First-principles data

| crystal | symmetry | case | theory | remark | result |
|---|---|---|---|---|---|
| VTi₃O₈ | Cmmm | Bi-on-Ti substitution (Bi(Ti)) (site 1 of 2), substitution level 1/6 | PBEsol | - | total spin moment ms of the cell 0.995 μ_B; largest local magnetic moment (spin contribution) 0.851 μ_B |
| GeSi₂N₄ | Imma | neutral missing Ge atom (VGe), 28 atoms/cell | PBEsol | doubtful: the moment doesn't fit the electron count, so bands are partly filled on this k-mesh | total spin moment ms of the cell 0.802 μ_B; largest local magnetic moment (spin contribution) 0.085 μ_B |
| Sn₃Zr₃N₈ | R3̄m | neutral missing Zr atom (VZr) (6-fold site), 28 atoms/cell | r2SCAN | - | total spin moment ms of the cell 4.001 μ_B; largest local magnetic moment (spin contribution) 0.401 μ_B |
| GeSi₁₁ | P3m1 | Co-on-Si substitution (CoSi) (site 3 of 11), substitution level 1/33 | PBE | doubtful: the moment doesn't fit the electron count, so bands are partly filled on this k-mesh | total spin moment ms of the cell 1.211 μ_B; largest local magnetic moment (spin contribution) 0.612 μ_B |
| Mg₃S₂Te | P3m1 | Sb-on-Mg substitution (SbMg) (next to 1 S and 3 Te), substitution level 1/12 | LDA | doubtful: the moment doesn't fit the electron count, so bands are partly filled on this k-mesh | total spin moment ms of the cell 0.667 μ_B; largest local magnetic moment (spin contribution) 0.446 μ_B |
| Cd₄SeTe₃ | P3m1 | Sb-on-Te substitution (SbTe) (site 2 of 3), with 16.7% antimony | PBEsol+D3(BJ) | doubtful | total spin moment ms of the cell 0.114 μ_B; largest local magnetic moment (spin contribution) 0.034 μ_B |
| ZnCdS₂ | P3m1 | Mn-on-Zn substitution (MnZn) (site 1 of 2), substitution level 1/8 | PBE | - | total spin moment ms of the cell 5 μ_B; largest local magnetic moment (spin contribution) 4.639 μ_B |
| SnSiO4 | C2221 | neutral Sn vacancy, 24-atom cell | PBEsol | - | total spin moment ms of the cell 4 μ_B; largest local magnetic moment (spin contribution) 0.636 μ_B |
| CoPd3 | Pm-3m | neutral Pd-on-Co antisite, 32-atom cell | PBE | doubtful | total spin moment ms of the cell 23.14 μ_B |
| CrBaO₂ | P4/mmm | In-on-Cr substitution (InCr), substitution level 1/8 | PBE | doubtful: the moment doesn't fit the electron count, so bands are partly filled on this k-mesh | total spin moment ms of the cell 2.895 μ_B; largest local magnetic moment (spin contribution) 3.198 μ_B |
| epsilon-FeSi | P213 | As substituting for Si, 1 in 16 | r2SCAN | doubtful: the moment doesn't fit the electron count, so bands are partly filled on this k-mesh | total spin moment ms of the cell 15.51 μ_B; largest local magnetic moment (spin contribution) 1.741 μ_B |
| InGa3O6 | R3 | neutral Ga vacancy (site 1 of 3), 40-atom cell | r2SCAN | - | total spin moment ms of the cell 3 μ_B; largest local magnetic moment (spin contribution) 0.533 μ_B |
| CdPb₂I₆ | P3m1 | Ga-on-Pb substitution (GaPb) (site 1 of 2), substitution level 1/8 | LDA | doubtful | total spin moment ms of the cell 0.494 μ_B; largest local magnetic moment (spin contribution) 0.131 μ_B |
| WVS3Se | P3m1 | Bi substituting for Se, 1 in 4 | HSE06 | doubtful | total spin moment ms of the cell 2.898 μ_B |
| MoTiSeTe₃ | P3m1 | neutral missing Ti atom (VTi), 24 atoms/cell | rev-vdW-DF2 | - | total spin moment ms of the cell 0.002 μ_B; largest local magnetic moment (spin contribution) 0.001 μ_B |
| graphite (C) | P6₃/mmc | neutral lattice vacancy (VC) (site 1 of 2), 36 atoms/cell | SCC-DFTB+LJ (tight binding) | - | total spin moment ms of the cell 1.931 μ_B; largest local magnetic moment (spin contribution) 0.424 μ_B |
| AlGaInP₃ | Cm | neutral Al-on-P antisite defect (AlP) (next to 2 Al, 1 Ga and 1 In), 36 atoms/cell | LDA | doubtful | total spin moment ms of the cell 0.000 μ_B |
| Si5GeN8 | Pm | neutral N vacancy (site 2 of 8), 28-atom cell | LDA | - | total spin moment ms of the cell 1 μ_B; largest local magnetic moment (spin contribution) 0.507 μ_B |
| HfSiC₂ | R3m | neutral missing Hf atom (VHf), 28 atoms/cell | LDA | - | total spin moment ms of the cell 2 μ_B; largest local magnetic moment (spin contribution) 0.378 μ_B |
| ZnCd₂Mg₃Se₆ | Cm | P-on-Se substitution (PSe) (site 5 of 6), with 5.56% phosphorus | LDA | - | total spin moment ms of the cell 0.917 μ_B; largest local magnetic moment (spin contribution) 0.403 μ_B |
| SnZnAs₂ | P3m1 | neutral missing Zn atom (VZn), 36 atoms/cell | PBE | doubtful | total spin moment ms of the cell 0.249 μ_B; largest local magnetic moment (spin contribution) 0.027 μ_B |
| SnSi₂O₆ | C2 | In-on-Sn substitution (InSn), substitution level 1/4 | LDA | - | total spin moment ms of the cell 1 μ_B; largest local magnetic moment (spin contribution) 0.165 μ_B |
| BiTeCl | P6₃mc | Se-on-Cl substitution (SeCl), substitution level 1/8 | LDA | doubtful: the moment doesn't fit the electron count, so bands are partly filled on this k-mesh | total spin moment ms of the cell 0.527 μ_B; largest local magnetic moment (spin contribution) 0.081 μ_B |
| SnSrN₂ | P4/nmm | Bi-on-Sn substitution (BiSn), substitution level 1/8 | PBE | doubtful | total spin moment ms of the cell 0.082 μ_B; largest local magnetic moment (spin contribution) 0.012 μ_B |